With DFT (PBEsol), we obtain for the (110) face of TiVO4 (Pmc21) (10.4 Å film) a magnetic moment per atom of 0.17 Bohr magnetons per atom. With BEEF-vdW, we obtain for the (101) surface of Mn2FeB2 (P4/mbm) (7.7 Å film) a magnetic moment per atom of 1.05 Bohr magnetons per atom. With DFT (PBEsol), we obtain for the (110) face of VMnRuZn (F-43m) (6.2 Å film) (remark: doubtful) a magnetic moment per atom of 0.52 Bohr magnetons per atom. Calculations on the (11-20) face of CoPt2Cu (R3m) (8.0 Å film) with r2SCAN+rVV10 yield a magnetic moment per atom of 0.69 Bohr magnetons per atom. With rVV10, we obtain for a slab model of the (11-20) surface of CuO2Br (about 9 Å thick (on the ordered crystal's own axes)) a magnetic moment per atom of 0.10 Bohr magnetons per atom. With DFT (PBEsol), we obtain for the (001) face of NaCrF6 (Fm-3m) (8.1 Å film) a magnetic moment per atom of 0.12 Bohr magnetons per atom. With r2SCAN meta-GGA, we obtain for the (0001) face of cobalt (Co) (R-3m) (6.7 Å film) a magnetic moment per atom of 1.88 Bohr magnetons per atom. Calculations on the (110) face of RhCo4Ga5 (P4/mmm) (8.2 Å film) with r2SCAN meta-GGA (remark: doubtful) yield a magnetic moment per atom of 0.21 Bohr magnetons per atom. With HISS, we obtain for the (101) surface of Mn2NiAl3 (P4/mmm) (8.0 Å film) a magnetic moment per atom of 1.29 Bohr magnetons per atom. Calculations on PrAgPb (P63mc) with sX-LDA (remark: not the ground state) yield a magnetic moment per atom of 0.68 Bohr magnetons per atom. Calculations on Ti2Mn3PdCd2 (Fmmm) with DFT (PBEsol) (remark: doubtful) yield a magnetic moment per atom of 0.61 Bohr magnetons per atom. With r2SCAN meta-GGA, we obtain for the (010) surface of Y2Fe2CSn2 (C2/m) (6.1 Å film) a magnetic moment per atom of 0.68 Bohr magnetons per atom. With r2SCAN+D3(BJ), we obtain for an atomically thin sheet of HfVSe4 (P21/m) (2 layers) a magnetic moment per atom of 0.19 Bohr magnetons per atom. Calculations on MnRuBi2P2 (Pm) with HSE06 hybrid DFT yield a magnetic moment per atom of 0.61 Bohr magnetons per atom. Calculations on a slab model of the (0001) surface of MnIr2Al4 (about 13 Å thick (on the ordered crystal's own axes), with In for the outermost Al) with r2SCAN meta-GGA yield a magnetic moment per atom of 0.48 Bohr magnetons per atom. Calculations on VTlF2 (R-3m) with HSEsol yield a magnetic moment per atom of 0.75 Bohr magnetons per atom.